DFT results

We ran GGA-PBEsol on Ti3Fe2Zn (P4/mmm) and found that its DOS within ~0.2 eV of E<sub>F</sub> is 0.505 states/eV per atom, its polycrystalline shear modulus in the Voigt-Reuss-Hill approximation is 77.89 GPa, its E<sub>Hill</sub> is 203.3 GPa, its stiffness matrix element C11 is 315.9 GPa, its stiffness matrix element C12 is 98.40 GPa and its stiffness matrix element C13 is 128.2 GPa.

We ran DFT-LDA on CoRh<sub>5</sub> (P4/mmm) and found that its net spin moment is 0.00 μB/atom.